Computed values

HSE06 ΔSCF gives a Si atom (bonded to 2 O at 1.59 to 1.61 Å, 1 Cl at 2.10 Å and 1 Si at 2.38 Å; bonded to the added Cl; 0.6 Å into the Si from the interface) at a regular Si-Si bond with added H and Cl (charge 0; 1.0 Å into the Si from the interface) in a stack of SiO2 on Si(001) (model 2) (remark: atoms' shifts narrowly missed their lab check; one small model of the interface; the frozen core made Si's shifts 12% too large in test molecules) a core-level Si 2p binding-energy shift (relative to the same atom without the defect) of 1.00 eV.

r2SCAN ΔSCF gives the v$_{\mathrm{C}}$–v$_{\mathrm{C}}$ complex in 4H-SiC in P6$_{3}$mc (4H polytype, charge 0, on the C site with 4 Si at 1.89 Å, atom: Si with 2 C at 2.14 to 2.18 Å and 3 Si at 2.32 to 2.43 Å, 1.1 Å from the defect) (remark: such values missed their lab check; the frozen core may make Si's shifts 10 to 20% too large) a core-level Si 2p binding-energy shift (relative to the same site in the perfect crystal) of -1.16 eV, a core-level Si 2p binding-energy shift (relative to the mean over Si's sites in the perfect crystal) of -1.14 eV, an initial-state part of the Si 2p shift (relative to the same site in the perfect crystal) of -0.57 eV and a final-state (screening) part of the Si 2p shift (relative to the same site in the perfect crystal) of -0.59 eV.

PBEsol ΔSCF on HSE06 geometries predicts that a Si atom (bonded to 4 O at 1.61 to 1.65 Å; 1.5 Å into the amorphous SiO2 from the interface at the C face (000-1) of 4H-SiC) in a stack of SiO$_{2}$ on the {0001} faces of 4H-SiC (remark: atoms' shifts narrowly missed their lab check; one small model of the interface; the frozen core made Si's shifts 12% too large in test molecules; includes this model's interface dipole) has a core-level Si 2p binding-energy shift (relative to the mean line inside the 4H-SiC) of 2.14 eV, an initial-state part of the Si 2p shift (relative to the mean line inside the 4H-SiC) of 1.05 eV and a final-state (screening) part of the Si 2p shift (relative to the mean line inside the 4H-SiC) of 1.09 eV.